* reaction RuCp(CO)* → Ru(CO)* + (Cp)* on Ru(10-15): rev-vdW-DF2 (remark: this method puts whole depositions too far uphill) reaction energy (each species adsorbed separately) 0.17 eV
* bare Mo(110), reaction Hf(NMe2)4 → C8H23HfN4* + H* (by C-H scission; Hf(NMe2)4 = tetrakis(dimethylamido)hafnium) at a full inhibitor layer of acetylacetone (enol) (bound by Hacac → C5H7O2* + ½ H2; 3.3 per nm²), less one molecule per cell,, 1.54 nm² cell: r²SCAN+rVV10 (remark: not checked against measurements) reaction energy (from the separated reactants to the adsorbed products) -0.86 eV